Computed values

We ran DD-RSH-CAM on a substitutional Er impurity at the Al site in rhombohedral AlF₃ and found that its highest stable charge is 1 e and its lowest stable charge is 0.00 e.
When interstitial hydrogen near the interface between amorphous HfO₂ and monolayer WS₂ (0.4 Å into monolayer WS₂ from interface 2, bonded to 1 O in charge state +1 and to 1 Hf in charge state -1) is calculated with HSE06+D3(BJ) (remark: one site in one model; one charge is only metastable; this method missed its lab check), the transition level above valence band of amorphous HfO2 (+1/-1) is 4.07 eV and the transition level below conduction band of amorphous HfO2 (+1/-1) is 1.49 eV.
We ran ωB97M-V/SMD//B3LYP-D4 on the aqueous cleavage of the Si-F bond of Si(OH)3-F by acid hydrolysis with H3O⁺ (1 further explicit water, etchant at 1 mol/L, associative path) (remark: this method missed its lab check; with so few waters the barrier may be far off) and found that its Gibbs energy barrier at 25 °C (largest rise from the reactants or any minimum reached first) is 110.9 kJ/mol, its log10 of the Eyring rate per bond in s⁻¹ (25 °C, 1 mol/L of etchant) is -6.6 and its log10 of the second-order Eyring rate constant per bond in L mol⁻¹ s⁻¹ (25 °C, dilute limit) is -6.6.
We ran PBEsol on HSE06 geometries on a substitutional Mo impurity at the In site in bixbyite In₂O₃ (charge +1, spin 1, on the In site with 6 O at a mean 2.19 Å, about C2 symmetry, nucleus: Mo with 6 O at 2.01 to 2.16 Å, part of the defect and with the most spin) and found that its net spin on the atom (in its Voronoi cell) is 1.320 electrons.
We ran r²SCAN on an O atom (bonded to 2 In, 1 Ga and 1 Zn; 3.35 Å from the defect) at interstitial H (charge +1; as a hydroxyl; nearest metals Zn at 2.5 Å, In at 2.7 Å, Zn at 2.7 Å, In at 2.8 Å and Ga at 3.1 Å) in In-Ga-Zn oxide (amorphous, 2:3:1 metal atomic ratio) (remark: such values missed their lab check; a learned potential made the glass; includes a lasting rearrangement of the glass) and found that its quadrupole coupling C_Q of ¹⁷O is 1.58 MHz and its field-gradient asymmetry η is 0.26.
When an O atom (bonded to 3 Ga; 3.98 Å from the defect) at an O vacancy (charge 0; the missing O was bonded to 2 In and 1 Ga; nearest metals In at 1.9 Å, In at 2.1 Å, Ga at 2.1 Å, In at 3.4 Å and In at 3.5 Å) in amorphous In-Ga oxide (In:Ga = 3:1) is calculated with r²SCAN (remark: such values missed their lab check; a learned potential made the glass; it may ionize in a larger cell), the quadrupole coupling C_Q of ¹⁷O is 4.84 MHz and the field-gradient asymmetry η is 0.56.
When a substitutional Cl impurity at the Te site adjacent to a substitutional P impurity at the Te site in ZnTe (charge 0, Cs symmetry, local vibrational mode: the 8th highest of 9, mostly of atoms other than the defect's P and Cl, in a phonon gap) is calculated with r²SCAN, the share of the mode's kinetic energy (on a Zn 2.33 Å from the defect's P, the higher in share of 2 such) is 0.14, the share of the mode's kinetic energy (on a Zn 2.56 Å from the defect's Cl) is 0.10, the share of the mode's kinetic energy (on a Zn 2.33 Å from the defect's P, the lower in share of 2 such) is 0.06, the share of the mode's kinetic energy (on a nearby Te, the highest in share of 3 such) is 0.06, the share of the mode's kinetic energy (on a Zn 2.34 Å from the defect's P) is 0.06 and the share of the mode's kinetic energy (on a Zn 2.62 Å from the defect's Cl) is 0.04.
We ran rev-vdW-DF2 on an ordered monolayer of the thiol C10H5F17S (R-SH → RS* + ½ H2, R = 1H,1H,2H,2H-perfluorodecyl) on clean (001) surface of tetragonal, β-Mo₂N-structured W₂N (2.73 molecules/nm², 1 per cell) (remark: not checked against measurements; the uncoated surface has a lower, rebuilt form) and found that its reaction energy per molecule (from the uncoated surface and the gas, negative if favourable) is -2.89 eV and its reaction energy per area (from the uncoated surface and the gas, negative if favourable) is -7.9 eV/nm².
When the recoil ejection of Ga from the surface of bare In0.5Ga0.5As(110) (kick 50° from the outward normal at a random open azimuth to the Ga atom, which has 3 Ga-As bonds to the surface and lies 0.84 Å below the highest atom, 1.46 nm² cell at 0 K, one trajectory after a recoil of 11.49 eV) is calculated with r2SCAN molecular dynamics, the gain in potential energy (at 117.13 fs) is 3.76 eV, the gain in potential energy (at 137.31 fs) is 4.34 eV, the gain in potential energy (at 164.89 fs) is 5.13 eV and the gain in potential energy (at 193.82 fs) is 5.56 eV.
When gaseous SeMe(NHtBu)⁺ (doublet, cation of: (tert-butylamido)(methyl)selenium) is calculated with ωB97X-D3(BJ) (remark: the ion is at best metastable), the zero-point energy is 4.813 eV.
When a Ga atom (bonded to 4 O; 3.80 Å from the defect) at an O vacancy (charge +2; the missing O was bonded to 2 Ga and 1 Zn; nearest metals Ga at 2.3 Å, Ga at 2.5 Å, Ga at 2.6 Å, Zn at 3.1 Å and Ga at 3.4 Å) in amorphous gallium-zinc oxide (2:1 Ga:Zn) is calculated with r²SCAN (remark: not checked against measurements; a learned potential made the glass; without the cell's charged background, about 0.2 eV higher per unit of positive charge; with the core hole its sign may differ), the initial-state Ga 1s binding-energy shift (relative to its element's mean in the defect-free film) is -0.12 eV and the initial-state Ga 1s binding-energy shift (relative to the same atom without the defect) is 0.14 eV.
We ran HSE06 on V_O near the a-ZrO₂/a-SiO₂ interface (layer: amorphous SiO₂, distance from interface 2: 5.6 Å, bonded atoms: 2 Si) (remark: one site in one model; this method missed its lab check) and found that its isotropic Si-29 hyperfine coupling of the atom with the most spin (charge state +1) is -1235.1 MHz.